formula	symmetry	functional	flat-lens zone efficiency η under 633 nm illumination [%]
orthorhombic Ti4Hg2BiAgO12	#71	Meep, on r²SCAN+rVV10 with the gap of HSE06	75
monoclinic SnTi2CaO6	#11	Meep, on r²SCAN with the gap of HSE06	65
hexagonal W3Zn2O8	#186	Meep, on r²SCAN with the gap of HSE06	63
orthorhombic W2NbGaZnO8	#36	Meep, on r²SCAN with the gap of HSE06	67
tetragonal ZnMgTe2	#122	Meep, on r²SCAN with the gap of HSE06	67
orthorhombic Mo2WZn2O8	#36	Meep, on r²SCAN with the gap of HSE06	67
TlBiTi2O6	R3m	Meep, on r²SCAN with the gap of HSE06	68
Bi4Au2O9	P-421c	Meep, on r²SCAN with the gap of HSE06	59
cubic pyrochlore Ti2Bi2O7	-	Meep, on r²SCAN with the gap of HSE06	69